First-principles data

| Formula | Space group | System | Method | Remark | Result |
|---|---|---|---|---|---|
| EuCdSn | P6_3mc | (10-10) face, slab thickness = 12.7 Å | HISS | doubtful | density of states within about 0.2 eV of the Fermi level 0.284 states/eV per atom |
| Sc6IrAs2 | P-62m | - | hybrid DFT (HSE06) | - | density of states within about 0.2 eV of the Fermi level 0.808 states/eV per atom |
| Pt3Ga | - | (101) film, thickness: approx. 9 Å | hybrid DFT (HSE06) | - | density of states within about 0.2 eV of the Fermi level 0.446 states/eV per atom |
| Ca2Cu2Ga | - | (100) film, about 8 Å thick, with Cd for the outermost Ca | hybrid DFT (HSE06) | - | density of states within about 0.2 eV of the Fermi level 0.452 states/eV per atom |
| Y2Rh2Zn | Immm | (010) face, slab thickness = 8.7 Å | DFT-PBEsol | - | density of states within about 0.2 eV of the Fermi level 0.588 states/eV per atom |
| BaPt4In6 | I-42m | (100) face, slab thickness = 10.6 Å | hybrid DFT (HSE06) | - | density of states within about 0.2 eV of the Fermi level 0.441 states/eV per atom |
| AgCu5 | Cmmm | (010) face, slab thickness = 16.4 Å | DFT (r2SCAN) | doubtful | density of states within about 0.2 eV of the Fermi level 0.374 states/eV per atom |
| IrGaGe2 | Cmcm | (010) face, slab thickness = 12.8 Å | hybrid DFT (HSE06) | - | density of states within about 0.2 eV of the Fermi level 0.293 states/eV per atom |
| La4Bi2AsN2 | C2/m | (010) surface, 6.2 Å film | DFT-PBEsol | - | density of states within about 0.2 eV of the Fermi level 0.311 states/eV per atom |
| AuAsTe | Cm | (010) surface, 6.0 Å film | DFT-PBEsol | - | density of states within about 0.2 eV of the Fermi level 0.089 states/eV per atom |
| aluminum (Al) | - | (0001) film, thickness: approx. 14 Å | hybrid DFT (HSE06) | doubtful | density of states within about 0.2 eV of the Fermi level 0.463 states/eV per atom |
| Zr2AuB2 | Cmmm | (110) surface, 9.1 Å film | hybrid DFT (HSE06) | - | density of states within about 0.2 eV of the Fermi level 0.449 states/eV per atom |
| Pd2In3 | - | (100) film, thickness of about 11 Å, with substitution of the outermost In by Mg | DFT (r2SCAN) | - | density of states within about 0.2 eV of the Fermi level 0.360 states/eV per atom |
| WSnS2Te2 | Cm | sheet, 3 layers | DFT (r2SCAN) | - | density of states within about 0.2 eV of the Fermi level 0.357 states/eV per atom |
| Pt4Pd3 | Immm | (010) face, slab thickness = 3.9 Å | r2SCAN+SOC | - | density of states within about 0.2 eV of the Fermi level 1.501 states/eV per atom |
| IrSi | P21/c | (010) surface, 15.9 Å film | r2SCAN+SOC | - | density of states within about 0.2 eV of the Fermi level 0.238 states/eV per atom |
| MnIrCoAl | F-43m | (110) surface, 4.1 Å film | PBEsol+SOC | - | density of states within about 0.2 eV of the Fermi level 1.196 states/eV per atom; largest spin moment on one atom 2.896 μB; largest orbital moment on one atom, in size 0.071 μB |
| La5FeAg2 | - | (010) film, ≈12-Å-thick layer with the outermost La substituted by Y, indices in the ordered crystal's lattice basis | DFT (LDA) | - | density of states within about 0.2 eV of the Fermi level 1.079 states/eV per atom |
| Nb2CN | Cmc2_1 | - | DFT (LDA) | - | density of states within about 0.2 eV of the Fermi level 0.520 states/eV per atom |
| Ta5Mo2 | C2/m | (001) surface, 7.2 Å film | DFT-PBEsol | - | density of states within about 0.2 eV of the Fermi level 1.110 states/eV per atom |
| FePd2Au | P4/mmm | (110) face, slab thickness = 3.9 Å | DFT-PBEsol | - | density of states within about 0.2 eV of the Fermi level 0.913 states/eV per atom; spin polarisation near the Fermi level -56.44 %; largest spin moment on one atom 3.224 μB |
| TaGe | P213 | (001) surface, 7.6 Å film | r2SCAN+SOC | - | density of states within about 0.2 eV of the Fermi level 0.468 states/eV per atom |
| GeSiCSn | Pmm2 | (010) face, slab thickness = 13.2 Å | HSE12s | - | density of states within about 0.2 eV of the Fermi level 0.177 states/eV per atom |
| Cu2Al | Cmcm | - | DFT (LDA) | - | density of states within about 0.2 eV of the Fermi level 0.275 states/eV per atom |
| Ba3Al2Sn2 | - | (100) film, thickness: approx. 11 Å | vdW-DF2 | - | density of states within about 0.2 eV of the Fermi level 1.074 states/eV per atom |
| Mn5Ir | P-62m | - | HISS | - | density of states within about 0.2 eV of the Fermi level 0.663 states/eV per atom |
| CoPt2Cu | R3m | (11-20) face, slab thickness = 5.3 Å | DFT-PBEsol | - | density of states within about 0.2 eV of the Fermi level 0.989 states/eV per atom; spin polarisation near the Fermi level -40.04 %; largest spin moment on one atom 2.027 μB |
| VRh | P2/m | - | mBEEF | - | density of states within about 0.2 eV of the Fermi level 0.700 states/eV per atom |
| LaN2 | Fm-3m | - | MS-B86bl | - | density of states within about 0.2 eV of the Fermi level 1.389 states/eV per atom; mean Fermi velocity 3.048 10⁵ m/s |
| MgScIr2Ga2 | - | (11-20) film, thickness of about 9 Å, with substitution of the outermost Ga by Ge | HISS | doubtful | density of states within about 0.2 eV of the Fermi level 0.288 states/eV per atom |
| Nb4GaSb2 | I4/mcm | (101) face, slab thickness = 11.2 Å | DFT (r2SCAN) | - | density of states within about 0.2 eV of the Fermi level 0.614 states/eV per atom |
| Au4Al | Cmmm | (010) face, slab thickness = 19.5 Å | hybrid DFT (HSE06) | - | density of states within about 0.2 eV of the Fermi level 0.237 states/eV per atom |